Computed values

Ba3MgSi2O8 (P-3m1) by r²SCAN -> magnetization M 0.00 μB per atom
Mg2FeIr2 (P4/nmm) by r²SCAN -> magnetization M 0.00 μB per atom
Mg4Ru7Ge6 (Im-3m) by r²SCAN -> magnetization M 0.31 μB per atom
Ba6Al12O23(O2) (C2) by r²SCAN -> magnetization M 0.00 μB per atom
CaZr4Al2C3 (P-3m1) by r²SCAN -> magnetization M 0.00 μB per atom
Ba2BiGaO6 (Fm-3m) by r²SCAN -> magnetization M 0.00 μB per atom
Nb4O5 (P42/nmc) by r²SCAN -> magnetization M 0.00 μB per atom
Be4BPS4 (R3m) by HSEsol -> magnetization M 0.00 μB per atom
titanium trisulphide (P21/m) by r2SCAN+D3 -> magnetization M 0.00 μB per atom
Cu2SbTe2 (Pnma) by r²SCAN -> magnetization M 0.00 μB per atom
CaTh4N4 (P2/m) by r²SCAN (remark: the magnetic order is undecided) -> magnetization M 0.06 μB per atom
Pb2Zr11N10 (P-3m1) by r²SCAN -> magnetization M 0.00 μB per atom
Zn3As2S2 (C222) by r2SCAN+rVV10 -> magnetization M 0.00 μB per atom
Sr2InTaO6 (P21/c) by r²SCAN -> magnetization M 0.00 μB per atom
Cs3Ti12Al2Sb6 (C2/m) by r2SCAN+rVV10 -> magnetization M 0.00 μB per atom
calcium metavanadate (C2/m) by r2SCAN+rVV10 -> magnetization M 0.00 μB per atom